Compound; Space group; Case; Method; Result
Ni2Al; I4/mmm, no. 139; -; PBEsol; "C13 178.1 GPa; C33 215.2 GPa; C44 134.2 GPa; Poisson's ratio νH in the Hill approximation 0.372"
C2F3N; Cmc21, no. 36; at 3 GPa; HISS; conduction-band effective mass 1.80 m₀
Sc2GaSb; Cmcm; -3.6% uniaxial strain along [001]; HSE06; average DOS within approximately ±0.2 eV of the Fermi level 0.374 states/eV per atom
alpha-GeTe; -; +3% shear strain between [1-100] and [11-20]; HSE06; "theoretical Eg (direct) 1.005 eV; E(ε) − E(0) 2.995 meV atom⁻¹; stress in shear 1.159 GPa"